Computed values

With r2SCAN+SOC, we obtain for the point defect In_{Au} (12-fold site) in intermetallic MgAu5Al in P4/mmm, No. 123 (1 in 20) an energy of substitution of 0.21 eV.

Calculations on the point defect As_{C} in RbAgC2 (rubidium silver carbide) in P4/mmm, No. 123 (1 in 16) with MACE-MPA-0 (machine-learned potential) yield an energy of substitution of 1.11 eV.

Calculations on the point defect Rh_{In} (site 1 of 2) in bixbyite indium(III) oxide in Ia-3, No. 206 (1 in 16) with r2SCAN yield an energy of substitution of 2.44 eV.

Calculations on the point defect Ni_{Ir} in intermetallic HfIrAl2 in Cmcm, No. 63 (1 in 8) with PBEsol yield an energy of substitution of 0.50 eV.

With r2SCAN+SOC, we obtain for Re substituting for Nb in delta′-NbN in P63/mmc (1 in 18) an energy of substitution of 3.86 eV.

With PBEsol, we obtain for the point defect Cd_{Fe} in L12 Fe3Ge (1 in 24) an energy of substitution of 1.94 eV.

Calculations on the point defect Sn_{Sb} in Pd2SbTe3 in P-3, No. 147 (1 in 6) with LAK (remark: doubtful: it includes the strain energy of another functional's geometry) yield an energy of substitution of -0.11 eV.

With LDA, we obtain for the point defect Sb_{Se} (next to 1 Hf and 2 Ta) in TiHf2TaSe8 (titanium hafnium tantalum selenide) in C2/m, No. 12 (1 in 24) (remark: doubtful: it includes the strain energy of another functional's geometry) an energy of substitution of 1.80 eV.